surface step SiH₃CH₃* → CH₃* + SiH₃* on Si-terminated tetragonal MoSi₂(112) with a preadsorbed Br coverage of 6.5 nm⁻², A = 1.24 nm²
functional: rev-vdW-DF2
remark: this method missed its lab check on clean surfaces' barriers; the layer has a lower arrangement that the search missed; the surface itself rearranges; the layer rearranges into a higher form than its reference, and a lower one may exist
saddle-point energy with respect to the gaseous reactant: 2.08 eV
transition-state energy relative to that on the clean surface, both referenced to the gas phase: 1.15 eV

HCOOH(a) → COOH(a) + H(a) on Rh(211) precovered with 1.7 hexafluoroacetylacetonato ligands/nm², 1.78 nm² cell, hfac: hexafluoroacetylacetonate
functional: r2SCAN+rVV10//rev-vdW-DF2
remark: the same calculation in rev-vdW-DF2 missed its lab check on clean surfaces' barriers; the layer has a lower arrangement that the search missed; the search may have missed a lower arrangement of the layer; any barrier to entering the layer is left out; the saddle is mainly another motion than the bond's breaking; the slab's lower magnetic state isn't used
saddle-point energy with respect to the gaseous reactant: -0.87 eV

Pt(CH₂CHCH₂)₂* → Pt(CH₂CHCH₂)(CH₂CHCH)* + H* step on PtSi(011) with Si termination, axes b < a < c, and 5.7 I per nm² preadsorbed, A = 1.58 nm²
functional: r2SCAN+rVV10//rev-vdW-DF2
remark: the same calculation in rev-vdW-DF2 missed its lab check on clean surfaces' barriers; only an estimate, as no saddle converged
saddle-point energy with respect to the gaseous reactant: 0.22 eV
transition-state energy relative to that on the clean surface, both referenced to the gas phase: 3.67 eV

*RuF₅ → *RuF₄ + *F on Ru(0001) predosed with fluorine to 11.8 atoms nm⁻², A = 1.02 nm²
functional: optB88-vdW//rev-vdW-DF2
remark: the same calculation in rev-vdW-DF2 missed its lab check on clean surfaces' barriers; the barrier may be too high, as the path starts above the reactants' lowest state
saddle-point energy with respect to the gaseous reactant: 0.51 eV
transition-state energy relative to that on the clean surface, both referenced to the gas phase: 4.75 eV

decomposition of surface-bound MoOCl₄ to surface-bound MoCl₄ and O on Mo(110) with 5.3 coadsorbed NH per nm², A = 1.12 nm²
functional: rev-vdW-DF2
remark: this method missed its lab check on clean surfaces' barriers; the layer rearranges into a higher form than its reference, and a lower one may exist; any barrier to entering the layer is left out
saddle-point energy with respect to the gaseous reactant: -5.61 eV

reaction N2H4* → 2 NH2* on Ir(211) precovered with 1.6 hfac per nm², 1.82 nm² cell, hfac: hexafluoroacetylacetonate
functional: optB88-vdW//rev-vdW-DF2
remark: the same calculation in rev-vdW-DF2 missed its lab check on clean surfaces' barriers; any barrier to entering the layer is left out
saddle-point energy with respect to the gaseous reactant: -2.45 eV

SiH₂I₂* → SiH₂I* + I* on Br-precovered, Si-terminated TaSi₂(10-12) (7.9 Br/nm²), A = 1.53 nm²
functional: RPBE//rev-vdW-DF2
remark: the layer has a lower arrangement that the search missed; the surface itself rearranges; the layer rearranges into a higher form than its reference, and a lower one may exist; may include a further rebuilding of the surface; only an estimate, as no saddle converged
saddle-point energy with respect to the gaseous reactant: 4.00 eV

reaction SiH3N(CH3)2* → N(CH3)2* + SiH3* on Ru/Si-terminated CsCl-type RuSi(110) precovered with 7.2 Cl per nm², A = 0.97 nm²
functional: optB88-vdW//rev-vdW-DF2
remark: the same calculation in rev-vdW-DF2 missed its lab check on clean surfaces' barriers; the barrier may be too high, as the path starts above the reactants' lowest state; the layer rearranges into a higher form than its reference, and a lower one may exist; only an estimate, as no saddle converged
saddle-point energy with respect to the gaseous reactant: 1.71 eV
transition-state energy relative to that on the clean surface, both referenced to the gas phase: 2.63 eV